r²SCAN+SOC run on Pt4In (space group C2/c) finished: electronic DOS in a window of about ±0.4 eV centered on the Fermi energy = 0.605 states/eV per atom